Simulation summary

crystalline Sr on a-HfSiO4; r2SCAN meta-GGA (remark: a learned potential made the glass; this method failed its lab check); EWF 3.361 eV
largely disordered CaPd on a-Al2O3; r2SCAN meta-GGA (remark: a learned potential made the glass; this method failed its lab check); EWF 3.332 eV
largely disordered Lu3Zn on a-Al2O3; r2SCAN meta-GGA (remark: a learned potential made the glass; this method failed its lab check); EWF 3.138 eV
FeNb on a-ZrO2; r2SCAN meta-GGA (remark: a learned potential made the glass; this method failed a lab check: effective work function on HfO₂); EWF 3.985 eV
crystalline Al3Ti on a-Al2O3; r2SCAN meta-GGA (remark: a learned potential made the glass; this method failed its lab check); EWF 3.501 eV
crystalline Hf3TiC4 on amorphous Al2O3; r2SCAN meta-GGA (remark: a learned potential made the glass; this method failed its lab check); EWF 4.681 eV
HfW on amorphous SiO2; r2SCAN meta-GGA (remark: a learned potential made the glass); EWF 3.892 eV; vacuum work function of the separated metal slab 3.423 eV
CaSr on amorphous Al2O3; r2SCAN meta-GGA (remark: a learned potential made the glass; this method failed a lab check: effective work function on HfO₂); EWF 3.278 eV